First-principles data

Crystal; Space group; System; Theory; Remark; Work function [eV]
K2MgCoH6; P-3m1, trigonal; (11-20) facet, thickness t = 11.5 Å; SG4; -; 2.45
RuNiCuAl2; I4mm; (100) surface, 4.4 Å film; DFT-HSE06; -; 3.97
VNbO4; Cmm2, orthorhombic; (100) facet, thickness t = 13.1 Å; DFT-r2SCAN; -; 4.72
ZrTe2; P6_3mc, hexagonal; two-dimensional (2D) nanosheet, layer count 1; rev-vdW-DF2; doubtful; 5.02
SnSi3C2Ge2; Fmm2, orthorhombic; (110) facet, thickness t = 7.4 Å; DFT (LDA); -; 4.62
TaMoSi; -; slab model of the (010) surface, ~12 Å slab cut parallel to the {100} planes of the tetragonal parent structure; DFT-r2SCAN; -; 3.88
Ti3Ru; P4/mmm; (110) surface, 6.4 Å film; DFT-r2SCAN; -; 4.26
MnNi3; I4/mmm, tetragonal; (100) facet, thickness t = 7.0 Å; BEEF-vdW; not the ground state; 4.77
Fe6CoPt2Ni; P4mm; (110) surface, 7.7 Å film; DFT-PBEsol; -; 4.96
Ag4Al; I4/m; (101) surface, 10.2 Å film; TASK; -; 3.70
V2CS; R-3m, rhombohedral; (11-20) facet, thickness t = 9.1 Å; DFT (LDA); -; 4.29
Pt5PdCu4; P4/mmm; (101) surface, 10.8 Å film; HISS; -; 4.96